PET-OMat-S (machine-learned potential) gives SnPbGe$_{2}$P$_{2}$As$_{2}$ (#8) (1/1 superlattice) a bulk modulus of 47 GPa.
optB88-vdW gives AlSbO4 (P63mc) a volume of 24.8 Å³/atom.
r2SCAN predicts that MoWB8 (Pmmn) (2 + 2 superlattice) has a density of states within about 0.4 eV of the Fermi level of 0.097 states/eV per atom.
PBEsol gives HfScV$_{2}$Al$_{4}$Sb$_{4}$ (#21) (2/2 superlattice) a density of 6.884 g/cm³, a mean distance to the nearest neighbour of 2.758 Å, a lattice constant a of 5.306 Å, a lattice constant b of 9.263 Å, a lattice constant c of 18.07 Å and a mean distance from Sc to its 10 nearest neighbours of 2.917 Å.
PBE+D3(BJ) predicts that a sheet of Cd$_{2}$AsI (180°-twisted bilayer, I-on-As stacking) (remark: doubtful) has an ionization energy of 4.07 eV.
LDA gives a sheet of SbGaSe$_{2}$S (remark: doubtful) an ionization energy of 5.48 eV.
HSE06@PBE predicts that a sheet of BiSbSeTe2 (two layers, turned 180°, Te over Se) has a calculated smallest direct gap of 0.826 eV.
PBE gives MnFeCoNi (#59) (1/1 superlattice) a volume of 11.6 Å³/atom.
PBE+D3(BJ) gives a sheet of TaSe2 (two layers, turned 180°, Se over Ta) a density of states within about 0.2 eV of the Fermi level of 0.803 states/eV per atom and a binding energy of the two layers of 0.530 J/m².
r²SCAN+D4 predicts that a sheet of bismuth(III) sulfide (two monolayers stacked with a 180° twist, sulfur above sulfur) has a binding energy of the two layers of 0.128 J/m².
r2SCAN predicts that BaSrZr$_{2}$O$_{6}$ (#123) (remark: doubtful: it includes the strain energy of another functional's geometry) has a formation energy of -3.61 eV/atom.
rVV10 gives AuBiNCl (#160) a volume of 22.0 Å³/atom.
PBE gives MoGeSi (#65) a density of states within about 0.4 eV of the Fermi level of 0.197 states/eV per atom.
optB86b-vdW predicts that a sheet of WSeTe (two layers, turned 180°, Se over a hollow) has a calculated smallest direct gap of 0.954 eV.
HSE06 gives a sheet of magnesium iodide (two monolayers stacked with a 180° twist, iodine above iodine) a calculated band gap of 4.47 eV.
LDA predicts that MgCdSi$_{2}$As$_{2}$P$_{2}$ (#5) (1/1 superlattice) (remark: doubtful: it includes the strain energy of another functional's geometry) has a formation energy of -0.25 eV/atom.
r2SCAN gives Y$_{2}$Ag$_{2}$MgSn (#156) (2/2 superlattice) a volume of 23.9 Å³/atom.
HSE06 gives a sheet of ZrSSe (remark: doubtful) an ionization energy of 6.23 eV.
r2SCAN gives a sheet of TaSSe (bilayer, 0° twist, Se atop Ta) a density of states within about 0.2 eV of the Fermi level of 0.743 states/eV per atom.
PBE predicts that LiCuTa2O6 (R-3) (2 + 2 superlattice) has a mean electron effective mass of 0.63 m_e.
PBE gives Li2MgAg (Pmmm) (3 + 3 superlattice) a calculated band gap of 0.00 eV.
PET-OMAD-S (machine-learned potential) predicts that CuPt-ordered GaAlAs2 (R3m) has a formation energy of -0.37 eV/atom.
PET-OMat-S (machine-learned potential) gives Co4AgAuZn2 (P21/m) (2 + 2 superlattice) a shear modulus (Hill average) of 43.15 GPa and a Young's modulus (Hill average) of 117.1 GPa.
PET-OMat-S (machine-learned potential) gives Nb$_{2}$W$_{4}$IrPt (#6) an elastic Debye temperature of 332.3 K.